First-principles data

W(110) (clean surface), reaction MoCl5 → MoCl4* + Cl* at a full inhibitor layer of pinacolborane (bound by HBpin → BC6H12O2* + ½ H2; 2.7 per nm²), A = 1.48 nm², P = 10 Pa by transition-state theory on rev-vdW-DF2//r2SCAN+rVV10 (remark: not checked against measurements; each molecule is taken to wait as the bound ion; from a constrained structure, not a true saddle; its electronic state is in doubt; the inhibitors move aside, over an unknown barrier; the rate leaves out the wait in a deeper state, so may be far too fast; the top may be a constrained point on the way into the layer; with estimated vibrations) → log10(k_rev/s⁻¹) at 400 °C -8.7, log10 of the reaction probability at 400 °C -2.1